{"formula": "Sn_n cluster (n = 4) adsorbed on a 1T-phase SnS2 monolayer", "case": "lowest form found, unreacted with the surface", "xc": "DFT (PBEsol)", "remark": "the same calculation in r2SCAN+rVV10 missed its lab check; the program warned about an electronic state", "cluster binding energy per atom with respect to atoms in vacuum (> 0 if bound) [eV]": 3.03}
{"formula": "Pd_6/F-TiN(111) (full F layer on the next N sites)", "case": "lowest form found, unreacted with the surface", "xc": "RPBE", "remark": "the same calculation in r2SCAN+rVV10 missed its lab check; rests on an intact structure that is metastable against reacting with the surface; an idealized termination", "cluster binding energy per atom with respect to atoms in vacuum (> 0 if bound) [eV]": 1.64, "ΔE of fission into supported clusters of size 4 and 2 [eV]": 3.01, "ΔE of fission into supported clusters of size 3 and 3 [eV]": 3.47}
{"formula": "3-atom tin nucleus on the clean TiC(100) surface", "case": "lowest form found, unreacted with the surface", "xc": "DFT (PBEsol)", "remark": "the same calculation in r2SCAN+rVV10 missed its lab check; the program warned about an electronic state", "cluster binding energy per atom with respect to atoms in vacuum (> 0 if bound) [eV]": 3.87}
{"formula": "a 6-atom Pt cluster on monolayer MoTe2", "case": "lowest form found, unreacted with the surface", "xc": "rev-vdW-DF2", "remark": "the same calculation in r2SCAN+rVV10 missed its lab check; rests on an intact structure that is metastable against reacting with the surface; the program warned about an electronic state", "cluster binding energy per atom with respect to atoms in vacuum (> 0 if bound) [eV]": 4.14}
{"formula": "a 2-atom Mg cluster on bare Si(100), with buckled dimers (p(2×2))", "case": "lowest form found, unreacted with the surface", "xc": "HSE06+D3(BJ)//r2SCAN+rVV10", "remark": "the same calculation in r2SCAN+rVV10 missed its lab check", "cluster binding energy per atom with respect to atoms in vacuum (> 0 if bound) [eV]": 1.96}
{"formula": "a 5-atom Sn cluster on β-Si3N4(10-10) with 4.5 NH2 and 4.5 NH per nm²", "case": "lowest form found, unreacted with the surface", "xc": "DFT (PBEsol)", "remark": "the same calculation in r2SCAN+rVV10 missed its lab check; the program warned about an electronic state", "cluster binding energy per atom with respect to atoms in vacuum (> 0 if bound) [eV]": 2.93}